Li2CdTe2 [P2_1/m]
functional: vdW-DF3-opt1
calculated band gap: 0.44 eV

MoIr3 [P63/mmc]
functional: vdW-DF-cx
calculated band gap: 0.00 eV

SrCuO2 [Cmmm], fixed SrAgO2 cell
functional: vdW-DF-cx
calculated band gap: 0.00 eV
measured: unstrained SrCuO2 (phase not stated): optical gap 1.8 eV

bcc elemental tin [Im-3m]
functional: SCAN
calculated band gap: 0.00 eV
measured: Sn (α, Fd-3m): band gap 0.0 eV (300 K)

Ti4Mn2Ir4NiPtAl4 [I-42m]
functional: HSE03
calculated band gap: 0.00 eV

K4Li2AlGaP4 [I222], +1.5% biaxial strain in the (001) plane
functional: hybrid DFT (HSE06)
calculated band gap: 2.36 eV

VSi4 [Im-3m]
functional: TASK
calculated band gap: 0.00 eV

C51H33Cl3O4S4 [P1]
functional: DFT (LDA)
calculated band gap: 2.42 eV

ordered In0.5Ga0.5P [Pmm2]
functional: WC
calculated band gap: 0.00 eV
measured: In0.5Ga0.5P (phase not stated): band gap 1.83 eV (p-type)

SbS2 [C2/m], biaxial ε_∥ = -1.5%, (001) plane
functional: GW (G0W0 from r2SCAN)
calculated band gap: 1.72 eV

Fe4NiGa2 [R-3m], biaxial ε_∥ = +1.5%, (0001) plane
functional: MS-B86bl
calculated band gap: 0.00 eV

H8TiN2F6 [P-3m1], at p = 3 GPa
functional: HSE06+D3
calculated band gap: 7.24 eV

Na2ZnBr4 [Cmmm], biaxial ε_∥ = +2%, (001) plane
functional: hybrid DFT (HSE06)
calculated band gap: 4.44 eV

HfFe4Al [F-43m], up-up-down-down antiferromagnetic order
functional: DFT (LDA)
calculated band gap: 0.00 eV

LuZn2 [P6/mmm]
functional: DFT (PBEsol)
calculated band gap: 0.00 eV

ordered In0.25Ga0.75Se [R3m]
functional: HSE06+D3
calculated band gap: 1.49 eV

Pb5Ge3O8 [I4mm]
functional: TASK
calculated band gap: 1.93 eV

CaMgZn2Se4 [P1]
functional: hybrid DFT (HSE06)
remark: doubtful: a label or description may not fit the structure that was computed
calculated band gap: 2.54 eV

UCoP2 [P4/nmm], +3% uniaxial deformation along [001], cell otherwise fixed
functional: hybrid DFT (HSE06)
calculated band gap: 0.00 eV

Sc2TiP3 [P-3m1]
functional: TM
calculated band gap: 0.00 eV

Sc2Zr3Co2 [C2/m]
functional: DFT (r2SCAN)
calculated band gap: 0.00 eV

rhombohedral dibismuth triselenide [R-3m], +3% uniaxial deformation along [1-100], cell otherwise fixed
functional: HSE06+D3
calculated band gap: 0.91 eV
measured: unstrained Bi2Se3 (tetradymite, R-3m): band gap 0.27 eV (298 K)

Ni5Al3 [Cmmm]
functional: hybrid DFT (HSE06)
calculated band gap: 0.00 eV

ordered Cd0.75Zn0.25Se [P-43m]
functional: evGW@r2SCAN
calculated band gap: 1.83 eV